First-principles data

## ordered WS₁.₅Te₀.₅ (P3m1), -2% uniaxial strain parallel to [112̄0]
r²SCAN+D3(BJ) results
V/N: 19.3 A^3/atom

## WCoPt (Imm2), +1% uniaxial strain along [010]
GGA-PBEsol results
density of states within about 0.2 eV of the Fermi energy: 0.798 states/eV per atom
mean Fermi speed: 3.959 10⁵ m/s
energy difference ΔE with respect to the unstrained lattice: 0.895 meV/atom
σ_uniaxial (tensile > 0): 2.177 GPa

## Sc₃TaO (Pm3̄m)
LDA results
remark: without LO-TO splitting
highest optical phonon frequency at Γ: 451 cm⁻¹

## TiSnO₄ (I4̄m2)
GGA-PBEsol results
computed E_gap: 2.37 eV

## Ti₂AuNiAl₂ (P6̄m2)
LDA results
density of states within about 0.2 eV of the Fermi energy: 0.932 states/eV per atom

## MgNi₂As₂ (Fmmm)
r²SCAN results
density of states within about 0.4 eV of the Fermi energy: 0.451 states/eV per atom
highest zone-center phonon frequency of the computed cell: 283.1 cm⁻¹

## In₃B₂P₃As₂ (Imm2)
r²SCANh results
computed smallest direct gap: 0.748 eV

## NbNiPt (C2/c), biaxial ε∥ = +1.5%, (001) plane
HSEsol results
density of states within about 0.2 eV of the Fermi energy: 0.502 states/eV per atom
energy difference ΔE with respect to the unstrained lattice: 9.576 meV/atom
mean biaxial stress (tension positive): 7.046 GPa

## Sc₆Ni₂PdZn₃ (Cmmm)
MACE-MPA-0 (machine-learned potential) results
V/N: 17.6 A^3/atom

## BaLa2SnO6 (R3), on the lattice of SrLa2SnO6
HSE results
computed smallest direct gap: 5.477 eV

## Ga₂AlBP₄ (P3m1), biaxial ε∥ = +1.5%, (101̄0) plane
HSE results
c-axis lattice parameter: 12.53 Å
ρ_calc: 3.361 g/cm^3
average nearest-neighbor distance: 2.223 Å
minimum first-shell coordination distance d_min of B: 2.006 Å
maximum first-shell B–neighbour separation r_max: 2.248 Å
strain along the (101̄0) plane normal: -0.809 %

## InGa5As6 (P3m1)
r²SCAN+D3(BJ)+SOC results
effective mass of electrons: 0.04 m_e

## Ir2ZnGa (P4/mmm)
mBEEF results
remark: doubtful
mean Fermi speed: 10.54 10⁵ m/s

## In₆P₃AsSb₂ (P3m1), -1% uniaxial strain parallel to [11̄00]
r²SCAN results
energy difference ΔE with respect to the unstrained lattice: 0.526 meV/atom
σ_uniaxial (tensile > 0): -0.661 GPa

## SnPbGe₂Te₆ (P312)
r²SCAN+rVV10 results
V/N: 33.4 A^3/atom

## ordered Sn₀.₅Ge₀.₅Se₂ (C2)
r²SCAN results
computed smallest direct gap: 1.858 eV